DFT results

r²SCAN on HSE06 geometries predicts that a C_N-Mg_Al pair in wurtzite aluminium nitride (q = -1, S = 1/2, approximately C_3v symmetry) has a total net spin on aluminum atoms of 0.04 electrons, a total net spin on carbon atoms of 0.67 electrons, a total net spin on magnesium atoms of 0.08 electrons and a total net spin on nitrogen atoms of 0.21 electrons.